Calculated properties

| Crystal | Space group | Theory | Remark | Result |
|---|---|---|---|---|
| Hf3ZrAg2 | P4mm | r²SCAN | - | reflectivity for light of wavelength 450 nm 56 %; reflectivity for light of wavelength 550 nm 51 %; reflectivity for light of wavelength 633 nm 53 %; reflectivity for light of wavelength 650 nm 54 % |
| Zr3Cu2Al | P4/mmm | r²SCAN | - | Zr-4d N(E_F) per eV per Zr atom 0.96; Cu-3d N(E_F) per eV per Cu atom 0.12; Al-3p N(E_F) per eV per Al atom 0.11 |
| PaFeSi2 | Pnma | r²SCAN | - | minimum iron–silicon bond distance d_min 2.28 Å; minimum protactinium–iron bond distance d_min 2.91 Å |
| RhIrB | P21/m | r²SCAN | - | elastic stiffness C46 -4.6 GPa |
| NbNiIr | P63/mmc, No. 194 | r²SCAN | - | magnitude of the Ni quadrupole coupling constant 5.05 MHz; highest ν_NQR(Ni) 2.53 MHz |
| LaAu2Zn6 | P4/mmm, No. 123 | r²SCAN | - | L* 87; color coordinate a* -5; b* value 2; C*_ab 5 |
| C4H12N2O9SU | C2/m, No. 12 | r2SCAN+rVV10 | - | N 2p PDOS per atom integrated over occupied states 2.1; centre of gravity of the occupied N 2p states with respect to the top of the valence band -6.09 eV; H 1s PDOS per atom integrated over occupied states 0.6; centre of gravity of the occupied H 1s states with respect to the top of the valence band -3.95 eV; U 6d PDOS per atom integrated over occupied states 1.7; centre of gravity of the occupied U 6d states with respect to the top of the valence band -3.49 eV |
| Nb3Rh3Pd2 | Pmmm, No. 47 | r²SCAN | - | unscreened Drude plasma energy 4.46 eV; smallest principal value of unscreened ħω_p 3.54 eV; lowest plasmon energy ħω_pl 9.79 eV; plasmonic quality factor −ε_1/ε_2 at 633 nm 0.16; percentage of solar radiation absorbed by an opaque slab 34 %; luminous transmittance T_lum for a 10 nm thin film 12 % |
| NiTa4Te4 | Pbam, No. 55 | r2SCAN+rVV10 | - | calculated E_g (with SOC) 0.00 eV |
| Sc6MgCu5 | Cmmm, No. 65 | r²SCAN | - | mean Bader charge on scandium atoms 1.42 e; mean Bader charge on magnesium atoms 1.11 e; mean Bader charge on copper atoms -1.92 e |
| La4Ge2Bi | I-42d, No. 122 | r²SCAN | metallic, and in good metals electrons carry most of the heat | B/G ratio 1.85; longitudinal acoustic velocity 3.48 km/s; transverse sound velocity 1.95 km/s; Debye velocity 2.17 km/s; θ_Debye 205 K; minimum lattice thermal conductivity 0.41 W m⁻¹ K⁻¹ |
| Ni7Ir2Cu2 | P-1, No. 2 | r²SCAN | - | E_form 0.04 eV atom⁻¹ |
| ZnAl2Te2Se2 | P1 | r2SCAN+rVV10 shifted to the HSE06 gap | - | principal refractive index at 589 nm (9° from a) 2.74; n(589 nm) at 37° from the b axis 2.76; n at 589 nm along the indicatrix axis 32° from the crystallographic c axis 2.81 |
| ilmenite-type CuVO3 | R-3 | r²SCAN | - | electron band mass 2.60 m_0 |
| Mn14CoRu | Cmmm | r²SCAN | - | magnetic moment at the Co site 1.73 μB; magnetic moment at the Ru site 0.41 μB |
| Nb6AlSn | Amm2 | r²SCAN | - | closest Nb–Nb contact distance 2.78 Å; minimum niobium–aluminum bond distance d_min 2.80 Å; minimum niobium–tin bond distance d_min 2.84 Å |
| Sn2TaNbTe4 | P-6m2, No. 187 | r2SCAN+rVV10 | - | L* 71; color coordinate a* 3; b* value 0.00; C*_ab 3 |
| FeSnF4 | C2/c, No. 15 | r2SCAN+U | - | ⟨μ_spin(Fe)⟩ including induced moments 4 μB |
| RbKNa2Se2 | P4mm, No. 99 | r2SCAN+SOC | - | hole-band spin splitting 0.00 meV; magnitude of the conduction-band spin splitting 0.00 meV |
| C10H15N3O2 | P2/c, No. 13 | r²SCAN | - | r2SCAN-calculated gap in the absence of spin-orbit effects 1.61 eV |
| Sc3Mg3PtAu2 | P-62m, No. 189 | r²SCAN | - | minimum magnesium–platinum bond distance d_min 2.69 Å; minimum magnesium–gold bond distance d_min 2.72 Å; minimum scandium–platinum bond distance d_min 2.85 Å |
| Nb4Ni5Sn5 | I-4, No. 82 | r²SCAN | - | band gap pressure coefficient 0.7 meV/GPa; calculated band gap volume deformation potential -0.09 eV; calculated derivative of the smallest direct gap with respect to ln V -0.37 eV; K 138 GPa |
| Li2ReO3 | R-3c, No. 167 | r²SCAN | - | net magnetic moment μ 0.00 μ_B/atom |
| Zr4MnPd3 | P4/mmm, No. 123 | r²SCAN | - | mean atoms-in-molecules (AIM) basin volume for Zr 15.4 Å3; mean atoms-in-molecules (AIM) basin volume for Mn 19.4 Å3; mean atoms-in-molecules (AIM) basin volume for Pd 22.5 Å3 |